Simulation summary

Formula, Symmetry, Theory, Shortest Pu–Se bond length [Å], Shortest Y–Se bond length [Å], Shortest Rb–Se bond length [Å]
Rb3Y3PuSe8, R-3m, r2SCAN+rVV10, 2.84, 2.86, 3.41